Computed values

formula  symmetry  case  functional  remark  conduction-band effective mass [m_e]
In<sub>2</sub>HfCl<sub>2</sub>Br<sub>4</sub>  C2/m, No. 12  -  r2SCAN  -  1.43
Cd6Zn2SSe7  P3m1  -  r2SCAN  -  0.11
Au<sub>6</sub>As<sub>2</sub>O<sub>6</sub>SeS  R3, No. 146  -  AM05  doubtful  0.82
CdZn<sub>3</sub>Se<sub>3</sub>Te  R3m, No. 160  -  vdW-DF2  doubtful: the gap is so narrow that the bands may be inverted  0.03
cesium nitrate (CsNO<sub>3</sub>)  R3m, No. 160  -  PBEsol  -  2.48
In<sub>4</sub>GeO<sub>8</sub>  C2/m, No. 12  -  r2SCAN  -  0.23
RbK3Na4S4  I4mm  -  PBEsol  -  0.29
Li2LaGaO4  I-42m  -  PBEsol  -  0.52
In<sub>3</sub>Al<sub>2</sub>P<sub>2</sub>As<sub>3</sub>  R3m, No. 160  -  GAM  -  0.06
Zn<sub>2</sub>GaAl<sub>3</sub>O<sub>8</sub>  R-3m, No. 166  -  PBEsol  -  0.32
RbKAu2C4  I4/mmm  -  r2SCAN  -  0.47
Sr3Ag2Cd2P4  P-3m1  -  r2SCAN  -  0.19
CsCdYF<sub>6</sub>  P312, No. 149  -  r2SCAN+D3(BJ)-ATM+SOC  -  0.64
Ca<sub>2</sub>CdSe<sub>2</sub>F<sub>2</sub>  P-4m2, No. 115  -  PBEsol  -  0.26
SrCuLaSe<sub>3</sub>  P2<sub>1</sub>/m, No. 11  -  r2SCAN  -  0.54
Pb<sub>3</sub>Cd<sub>2</sub>S<sub>3</sub>Te<sub>2</sub>  R3m, No. 160  -  LDA  -  0.20
TiPt2S6  C2/m  -  LDA  doubtful  0.42
Li<sub>4</sub>AgNI<sub>2</sub>  Immm, No. 71  -  PBEsol  -  0.27
La<sub>2</sub>YTl<sub>3</sub>S<sub>3</sub>TeSe<sub>2</sub>  P1, No. 1  -  TM  doubtful  0.79
rock-salt cesium fluoride  -  -0.8% uniaxial strain along [001]  r2SCAN  -  0.41
NaAlS<sub>2</sub>  R3m, No. 160  -  MS2  -  0.46
AlGaPSb  Cc  -  LDA  doubtful  0.30
SrTiN<sub>2</sub>  I-42d, No. 122  -  optB88-vdW  -  1.39
KTlH<sub>2</sub>I<sub>4</sub>  I422, No. 97  -  r2SCAN+SOC  -  0.52